First-principles data

Calculations on Ba8NRh2 in C2/m with r2SCAN+rVV10 yield a saturation magnetisation μ_0M_s of 0.015 T and a spin polarization at EF of -1 %.
Calculations on AlGa2Pd4Y in R-3m with r²SCAN yield an Y-4d N(EF) per eV per Y atom of 0.69, a Pd-4d N(EF) per eV per Pd atom of 0.21, a Ga-4s N(EF) per eV per Ga atom of 0.069, a Ga-4p N(EF) per eV per Ga atom of 0.37 and an Al-3p N(EF) per eV per Al atom of 0.24.
With r²SCAN, we obtain for Sn8O5(PO4)2 in C2/m a K/G of 1.24, a longitudinal sound velocity vL of 3.34 km s⁻¹, a transverse speed of sound of 2.08 km s⁻¹, a mean acoustic wave velocity of 2.29 km s⁻¹, a Debye temperature (ΘD) of 269 K and a κ_min of 0.65 W/m·K.
Calculations on Cl6PaTl in C2/m with r2SCAN+rVV10 shifted to the HSE06 gap yield a long-wavelength limit of the optical refractive index n∞ of 1.89, an electronic dielectric constant of 3.56, a refractive index at 589 nm of 1.94, an optical birefringence (λ → ∞) of 0.026, a birefringence at a wavelength of 589 nm of 0.029 and a νd of 24.
Calculations on ordered Rb0.5Na0.5Tl2 in P6/mmm with r²SCAN yield a (ρλ)_max (worst transport axis) of 68.9 ×10⁻¹⁶ Ω m².
Calculations on Al8PtY2 in P4/mmm with r²SCAN yield a D(EF) of 0.27 per eV per atom.
With r2SCAN+rVV10, we obtain for CsSe2 in C2/c a wavelength of the reflectance dip of 420 nm and a reflectivity at the dip of 16 %.
With r²SCAN, we obtain for orthorhombic perovskite potassium cadmium trifluoride an electron density-of-states effective mass of 0.50 m₀, an effective density of states in the conduction band at 300 K of 8.8e+18 per cm³, an energy distance from the lowest conduction band to the next of 2.03 eV, a mh of 1.3 m₀, a hole DOS mass mdh of 7.4 m₀ and a valence-band effective DOS at 300 K of 5.1e+20 per cm³.
Calculations on C7H5NdO7S in P-1 with r2SCAN+rVV10 yield an energy separation between the two highest valence bands of 0.17 eV.
Calculations on InMg2Zn in P4/mmm with r²SCAN yield a C11 of 87.1 GPa, a C12 of 27.7 GPa, a C13 of 37.6 GPa, a C33 of 84.3 GPa, a C44 of 19.9 GPa and a C66 of 22.9 GPa.
With r²SCAN, we obtain for C6NbTa2U3 in C2/m a Fermi-level density of states g(EF) in the presence of SOC of 0.70 per eV per atom.
Calculations on Rb2SeO4 (dirubidium selenate) in Pnma with r²SCAN yield an electron density-of-states effective mass of 0.54 m₀, an effective density of states in the conduction band at 300 K of 1e+19 per cm³, an energy distance from the lowest conduction band to the next of 0.86 eV, a mh of 12 m₀, a hole DOS mass mdh of 8.8 m₀ and a valence-band effective DOS at 300 K of 6.5e+20 per cm³.
Calculations on C18H14N8 in P-1 with r2SCAN+rVV10 yield a 2p-projected electron count per C site in the occupied bands of 2.8, an occupied C 2p band center relative to the valence band maximum of -4.82 eV, a 1s-projected electron count per H site in the occupied bands of 0.7, an occupied H 1s band center relative to the valence band maximum of -6.37 eV, a 2p-projected electron count per N site in the occupied bands of 3.2 and an occupied N 2p band center relative to the valence band maximum of -4.60 eV.
With r2SCAN+rVV10, we obtain for AlBaSe4Y in P21/m an E above hull of 64 meV per atom, an atomisation energy per atom of 4.87 eV per atom and a calculated density of 4.88 g/cm³.
Calculations on InNb in P21/m with r²SCAN yield a principal component of the electric field gradient at the niobium site of 6.11 ×10²¹ V/m², an electric field gradient asymmetry η at the niobium nucleus of 0.40, an absolute value of the nuclear quadrupole coupling constant of niobium of 47.3 MHz, a Nb NQR frequency ν_NQR (highest line) of 7.78 MHz, a principal component of the electric field gradient at the indium site of -9.04 ×10²¹ V/m² and an electric field gradient asymmetry η at the indium nucleus of 0.45.
With r²SCAN, we obtain for YbTiSbO6 in P312 a saturation magnetisation μ_0M_s of 0.11 T.
With r²SCAN, we obtain for CTi3Zn in Cmcm a Drude plasma frequency of 3.04 eV, a square root of the mean-square Fermi velocity of 2.99 ×10⁵ m/s, an electrical resistivity times electron MFP of 16.8 ×10⁻¹⁶ Ω m², a smallest intraband plasma frequency of 1.85 eV, a Drude plasma energy (maximum over directions) of 4.46 eV and a resistivity × MFP along the best axis of 8.35 ×10⁻¹⁶ Ω m².
With r²SCAN, we obtain for AuPt4Sb3Sr2 in P-4m2 a mean Bader charge on strontium atoms of 1.47 e, a mean Bader charge on platinum atoms of -0.93 e, a mean Bader charge on gold atoms of -0.37 e and a mean Bader charge on antimony atoms of 0.38 e.
Calculations on In20Ni11Y4 in C2/m with r²SCAN yield an average atomic basin volume of yttrium from Bader analysis of 16.3 Å^3, an average atomic basin volume of nickel from Bader analysis of 15.8 Å^3 and an average atomic basin volume of indium from Bader analysis of 21.0 Å^3.
Calculations on Ir5Mg in R32 with r²SCAN yield an interband ε2 averaged over 800–2500 nm of 76.
Calculations on Cs3Pm3PaS8 in R-3m with r2SCAN+rVV10 shifted to the HSE06 gap (remark: 4f levels left out) yield a calculated absorption onset relative to the band gap of 0.34 eV, a threshold energy for direct absorption of 10 per micrometer of 4.49 eV, an α_direct at λ = 589 nm of 3.5 per μm and a maximum theoretical PV efficiency for a 0.5-micrometer-thick absorber (direct absorption only) of 15.9 %.
With r²SCAN, we obtain for CuIrMnS4 in Imma an absolute value of the nuclear quadrupole coupling constant of manganese of 5.34 MHz and a Mn NQR frequency ν_NQR (highest line) of 1.60 MHz.
With r²SCAN, we obtain for Co2PdSc3 in P4/mmm a magnetic moment of 0.16 μB per atom.
With r2SCAN+rVV10 shifted to the HSE06 gap, we obtain for LaSc3Te6 in P21/m a long-wavelength limit of the optical refractive index n∞ of 3.44, an electronic dielectric constant of 11.8, a refractive index at 589 nm of 4.20, an optical birefringence (λ → ∞) of 0.049, a birefringence at a wavelength of 589 nm of 0.404 and a threshold energy for direct absorption of 1 per micrometer of 1.00 eV.
Calculations on PScSe4 in P-1 with r2SCAN+rVV10 yield a ΔHf of -0.86 eV per atom.
With r²SCAN, we obtain for Ca2Ir2Pu in Immm a Fermi-level density of states g(EF) in the presence of SOC of 0.55 per eV per atom.
Calculations on Sr2IrAl in R3m with r2SCAN+rVV10 yield a principal component of the electric field gradient at the aluminum site of 3.69 ×10²¹ V/m², an electric field gradient asymmetry η at the aluminum nucleus of 0.00, an absolute value of the nuclear quadrupole coupling constant of aluminum of 13.1 MHz and an Al NQR frequency ν_NQR (highest line) of 3.92 MHz.
Calculations on C4H10N16O8 in P-1 with r2SCAN+rVV10 yield a CBM effective mass of 7.00 m₀.
With r2SCAN+U, we obtain for MnO24P6Ti3V2 in R3 an E above hull of 28 meV per atom and a calculated density of 3.26 g/cm³.
With HSE06, we obtain for Br5ClRb2W in Fmm2 a maximum magnitude of the atomic-sphere moment μ(W) of 1.21 μ_B.
With r²SCAN, we obtain for Mg2MoO6Zn in R3 a volume per atom of 10.9 Å³ per atom.
Calculations on BiIrS in Pca21 with r²SCAN yield a mean Bader charge on bismuth atoms of 0.69 e, a mean Bader charge on iridium atoms of -0.14 e and a mean Bader charge on sulfur atoms of -0.55 e.